First-principles data

Formula; Space group; Case; Theory; Remark; Result
BaSrZn₂Sn₂; P-3m1, #164; (11-20) surface, 6.9 Å film; hybrid DFT (HSE06); -; computed electronic band gap 0.00 eV
Hf₆CN₂; P-31m, #162; -; PET-OMAD-S (machine-learned potential); -; volume 15.4 Å3/atom
Pd₂Ge₂SeS; P2₁, #4; -; AM05; doubtful: it includes the strain energy of another functional's geometry; enthalpy of mixing ΔH_mix from the Pca21 end members PdGeS and PdGeSe 9.375 meV atom⁻¹
ScAuSnS₂Se; Cmcm, #63; -; hybrid DFT (HSE06); -; "computed widest band gap in the vicinity of the Fermi level 0.905 eV; computed HOMO-LUMO gap 0.905 eV"